Simulation summary

compound & space group & system & method & remark & (PF/τ)_max (300 K) [×10¹⁰ W/(m K² s)] & (PF/τ)_max (600 K) [×10¹⁰ W/(m K² s)] & (PF/τ)_max (900 K) [×10¹⁰ W/(m K² s)] \\
\hline
Cd$_{2}$TeSe & R3m, rhombohedral & holes & r2SCAN + SOC & The undoped crystal's own electrons and holes change the coefficient by 10 μV/K or more up to 10¹⁸ per cm³ at 600 K and up to 10¹⁹ at 900 K, and the second set's often at heavier doping and lower temperature too. Those values, of which some even have their sign reversed, hang on the gap, and on giving electrons and holes the same relaxation time. r2SCAN usually makes a gap too narrow. HSE06 gives these bands a gap of 0.77 eV & 3.6 & 11 & 19 \\
HgSnSe & P3m1, trigonal & holes & HSE06 + SOC & - & 5.9 & 16 & 25 \\